Calculated properties

hydroxylated monoclinic HfO2(-111) surface (2.3 terminal OH/nm², 2.3 bridging OH/nm²), F atom (bonded to 3 Hf of the surface) of reacted NF3 (split into FN (on O) and 2 × F (on Hf)), adsorption density 0.76 nm⁻² by r²SCAN ΔSCF on r²SCAN+rVV10 geometries (remark: its lab check passed, but had no case like this; other products may be lower) -> F 1s XPS binding energy referred to the vacuum level of the surface before adsorption and calibrated to a single measured peak 690.66 eV
(2×1)-reconstructed Si(100) surface with each dimer atom capped by one F, surface F atom (bonded to Zr of the adsorbate; 0.3 Å below the adsorbate-free surface's top heavy atom) beside reacted ZrCl4 (split into Cl3FZr (with F from the slab, on F) and Cl (on Si)), adsorption density 0.85 nm⁻² by r²SCAN ΔSCF on r²SCAN+rVV10 geometries (remark: its lab check passed, but had no case like this; other products may be lower) -> F 1s XPS binding energy referred to the vacuum level of the surface before adsorption and calibrated to a single measured peak 690.69 eV
a-Al2O3 (7.2 F/nm²), F atom (bonded to Al of the surface) of reacted SiF4 (split into F3Si (on Al, F and O) and F (on Al)), adsorption density 0.90 nm⁻² by HSE06 ΔSCF on r²SCAN+rVV10 geometries (remark: its lab check passed, but had no case like this; one small patch, and a learned potential made the glass; the surface is metastable, as it has a lower form; other products may be lower) -> F 1s XPS binding energy referred to the vacuum level of the surface before adsorption and calibrated to a single measured peak 691.07 eV